DFT results

monoclinic AmRa2F8 in C2/m / DFT (r2SCAN) / saturation magnetization: 0.32 T